When a neutral Yb-on-Pt antisite in half-Heusler YbPtSb (supercell size: 24 atoms) is calculated with r²SCAN, the average outward displacement of the defect's nearest neighbors is 0.110 Å and the max. displacement of host atoms is 0.118 Å.
We ran r²SCAN on a neutral Pd-on-Zr antisite (next to 5 Ge, 6 Pd and 4 Zr) in monoclinic ZrPdGe (No. 11) (supercell size: 36 atoms) and found that its average outward displacement of the defect's nearest neighbors is -0.016 Å and its max. displacement of host atoms is 0.121 Å.
When a neutral Bi-on-Tl antisite (site 1 of 2) in monoclinic YTl2BiS4 (No. 10) (supercell size: 32 atoms) is calculated with r²SCAN, the average outward displacement of the defect's nearest neighbors is -0.137 Å and the max. displacement of host atoms is 0.188 Å.
We ran r²SCAN on a neutral Ge vacancy (4-fold site) in Nb4Pt5Ge5 (P1) (28-atom cell) and found that its average outward displacement of the defect's nearest neighbors is -0.015 Å and its max. displacement of host atoms is 0.089 Å.
We ran r²SCAN on a neutral Ga vacancy (10-fold site) in CaPdGa11 (P-1) (26-atom cell) and found that its average outward displacement of the defect's nearest neighbors is -0.169 Å and its max. displacement of host atoms is 0.313 Å.
We ran r²SCAN on a neutral Sr vacancy (site 1 of 3) in orthorhombic Sr5Tl3 (No. 69) (supercell size: 32 atoms) and found that its average outward displacement of the defect's nearest neighbors is 0.137 Å and its max. displacement of host atoms is 0.227 Å.
We ran r²SCAN on a neutral Ba vacancy in monoclinic BaAg2SiSe2Te2 (No. 5) (supercell size: 32 atoms) and found that its average outward displacement of the defect's nearest neighbors is 0.026 Å and its max. displacement of host atoms is 0.761 Å.
We ran r²SCAN on a neutral Cu-on-Sb antisite (site 3 of 3) in Sr2AgCu3Sb4 (P-4m2) (40-atom cell) and found that its average outward displacement of the defect's nearest neighbors is -0.153 Å and its max. displacement of host atoms is 0.257 Å.
When a neutral Rb vacancy in Rb2TcCl6 (Fm-3m) (36-atom cell) is calculated with r²SCAN, the average outward displacement of the defect's nearest neighbors is -0.023 Å and the max. displacement of host atoms is 0.092 Å.
We ran r²SCAN on a neutral In vacancy (next to 1 As and 3 P) in In4P3As (I212121) (32-atom cell) and found that its average outward displacement of the defect's nearest neighbors is -0.162 Å and its max. displacement of host atoms is 0.305 Å.
We ran r²SCAN on a neutral Mg vacancy in MgRh2Si (Cmcm) (24-atom cell) and found that its average outward displacement of the defect's nearest neighbors is -0.020 Å and its max. displacement of host atoms is 0.092 Å.
We ran r²SCAN on a neutral Mg vacancy in tetragonal Mg2PdZn5 (No. 139) (supercell size: 32 atoms) and found that its average outward displacement of the defect's nearest neighbors is -0.090 Å and its max. displacement of host atoms is 0.202 Å.
We ran r²SCAN on a neutral Cd-on-Zn antisite (site 2 of 2) in rhombohedral BeCdZn2S4 (No. 160) (supercell size: 32 atoms) and found that its average outward displacement of the defect's nearest neighbors is 0.140 Å and its max. displacement of host atoms is 0.144 Å.
We ran r2SCAN+D3(BJ) on a neutral Te-on-Mo antisite (next to 2 S, 3 Se and 1 Te) in monoclinic Mo4S2Se5Te (No. 6) (supercell size: 24 atoms) and found that its average outward displacement of the defect's nearest neighbors is 0.220 Å and its max. displacement of host atoms is 0.362 Å.
When a neutral S vacancy (site 4 of 4) in trigonal MgCd5S4Te2 (No. 156) (supercell size: 36 atoms) is calculated with HSE06, the average outward displacement of the defect's nearest neighbors is -0.202 Å and the max. displacement of host atoms is 0.649 Å.
We ran r²SCAN on a neutral Cs vacancy in rhombohedral CsNa2Bi (No. 166) (supercell size: 32 atoms) and found that its average outward displacement of the defect's nearest neighbors is -0.070 Å and its max. displacement of host atoms is 0.329 Å.